Simulation summary

crystal & symmetry & case & theory & energy relative to the R3m ordering with 14% unlike pairs [meV/atom] \\
\hline
Cd5SSeTe3 & R3m, #160 & R3m chemical order, 29% hetero-pairs & SevenNet-l3i5 (machine-learned potential) & 1.834 \\
Ga$_{2}$AlB$_{2}$P$_{5}$ & R3m & R3m-ordered, unlike-pair fraction 29% & DFT (PBEsol) & 6.817 \\